First-principles data

## LiMnPO4 (P-421m)
PBE+U results
remark: not the ground state
calculated band gap: 3.3 eV

## ZrNbCN (P4/mmm)
DFT (PBEsol) results
lattice constant a: 3.206 Å
lattice constant c: 4.478 Å
density: 7.584 g/cm³
mean distance to the nearest neighbour: 2.239 Å
shortest distance from Nb to its first shell of neighbours: 2.239 Å
longest distance from Nb to its first shell of neighbours: 2.267 Å

## rock-salt ScN (Fm-3m)
DFT (PBE) results
formation energy: -1.9 eV/atom
measured: formation enthalpy = -75 kcal/mol, or -1.63 eV/atom (298 K)

## TaW (Pm-3m)
DFT (PBEsol) results
formation energy: -0.1 eV/atom

## TiRuO4 (P21/c), +3% biaxial strain in (010), no Poisson relaxation
DFT (PBE) results
magnetic moment: 0.1 μB/atom

## Ti2N2O (Cmc21), +1.5% strain applied along the [100] axis
DFT (PBEsol) results
remark: doubtful
hole mass (harmonic mean over directions): 1.985 m_e

## VReS4, two-dimensional crystal, in-plane ε_xx = ε_yy = +1%
AM05 results
ionization potential: 5.7 eV

## ZnSiN2 (R3m), at 5 GPa
CHGNet 0.3.0+D3(BJ) (machine-learned potential) results
volume: 10 Å³/atom